DFT results

crystal, system, functional, remark, lower limit of log10 of the uptake rate on TiN(100) over that on SiO2 (150 °C), upper limit of log10 of the uptake rate on TiN(100) over that on SiO2 (150 °C)
bare TiN(100) versus amorphous SiO2 with 4.1 OH per nm², "initial uptake of (2,4-dimethylpentadienyl)(ethylcyclopentadienyl)ruthenium after the inhibitor pyridine (100 Pa; a full layer wherever it stays), precursor at 10 Pa", transition-state theory on rev-vdW-DF2//r2SCAN+rVV10 (no better than guessing on published processes), "this method missed its lab check on sticking probabilities; first steps on ideal surfaces, not a film's selectivity; one patch of a glass that a learned potential made; the limits are for a further step that takes 1 s or no time; the slab has a lower form; this approach missed its lab check on selectivity; uptake on SiO2 is rough; uptake on TiN(100) may be too low", -88.9, -79.4